DFT results

Within r2SCAN+rVV10, Li₅S₄Y [C2/m] is found to have a bulk modulus of 51 GPa.

Cs₂F₆RuTl [Fm3̄m] was studied in r²SCAN, where its bulk modulus equals 41 GPa.

Mn₃Os₁₃ [Amm2] was studied in r²SCAN, where its bulk modulus equals 325 GPa.

CuLaRh [Pnma] was studied in r²SCAN, where its bulk modulus equals 94 GPa.

Within r²SCAN, AsPdSb [P2₁3] is found to have a bulk modulus of 108 GPa.

Within r2SCAN+rVV10, BiNaO₂ [C2/c] is found to have a bulk modulus of 54 GPa.

Au₂InMg₃ [Pmc2₁] was studied in r²SCAN, where its bulk modulus equals 62 GPa.

Within r²SCAN, GeNb₄Ni [I422] is found to have a bulk modulus of 197 GPa.

CuFeO₃ [P2/m] was studied in r2SCAN+U, where its bulk modulus equals 167 GPa.

Ti3SnN2 [P63/mmc] was studied in r²SCAN, where its bulk modulus equals 183 GPa.

Within r2SCAN+rVV10, SSe₂Sr₃ [Cc] is found to have a bulk modulus of 32 GPa.

B₃CoW₃ [Cmcm] was studied in r²SCAN, where its bulk modulus equals 361 GPa.

MoSe₄Ti₄ [I4/m] was studied in r²SCAN, where its bulk modulus equals 95 GPa.

Cr₃F₁₄Na₅ [P2₁/c] was studied in r2SCAN+U, where its bulk modulus equals 47 GPa.

Within r2SCAN+rVV10, PdSc₂ [Fd3̄m] is found to have a bulk modulus of 98 GPa.

Within r2SCAN+rVV10, Ga₅P₃Se₃ [Cc] is found to have a bulk modulus of 60 GPa.